First-principles data

C on Si's site with added H near the interface of nitrided SiO2 on 4H-SiC(11-20) (site 0.9 Å into 4H-SiC from slab interface 1) was studied in HISS (remark: one site in one model; shallow levels aren't counted; the passivant doesn't stay bonded at the defect), where its stable charge state at the VBM of 4H-SiC equals 1 e and its stable charge state at the CBM of 4H-SiC equals -1 e.